Al$_{3}$GaAs$_{3}$Sb [Pm, No. 6] was studied in r²SCAN, where its calculated E$_{g}$ equals 1.10 eV. Within WC, a (100) slab of LaPd$_{2}$As$_{2}$ [I4/mmm, No. 139] (t$_{film}$ = 8.7 Å) is found to have a work function Φ of 3.85 eV. Ag$_{3}$AuAs$_{4}$O$_{12}$ [C2, No. 5] was studied in GGA-PBE, where its highest Γ-point phonon frequency of the simulation cell equals 871.8 cm^-1. Within HSE, an isolated sheet of GaNbS$_{2}$Se$_{2}$ [Pm, No. 6] (2-layer-thick film) is found to have a calculated E$_{g}$ of 0.00 eV. Bi$_{Si}$ (site 2 of 5) in SnSi$_{5}$Ge$_{6}$ [P3m1, No. 156] (1-in-20 replacement) was studied in GGA-PBEsol, where its cell length a equals 4.025 Å, its cell length c equals 19.59 Å, its doped-site bond distance d$_{avg}$, averaged over the 4 nearest neighbours equals 2.700 Å and its volume change per atom equals 1.969 %. Within GGA-PBE, a (001) slab of W$_{2}$MoSi$_{6}$ [Immm, No. 71] (t$_{film}$ = 9.7 Å) is found to have an E$_{surf}$ of 2.69 J/m^2. V$_{Ga}^{×}$ (site 1 of 3) in ordered In$_{0.5}$Ga$_{0.5}$P [Cm, No. 8] (supercell of 36 atoms) was studied in r²SCAN (remark: doubtful: the moment doesn't fit the electron count, so bands are partly filled on this k-mesh), where its net μ$_{spin}$ per cell equals 1.725 μB and its maximum local spin moment equals 0.236 μB. A (100) slab of MgNi$_{2}$AgGe$_{2}$ [Pmn2$_{1}$, No. 31] (t$_{film}$ = 8.1 Å) was studied in PET-OMat-S (machine-learned potential), where its E$_{surf}$ equals 1.01 J/m^2.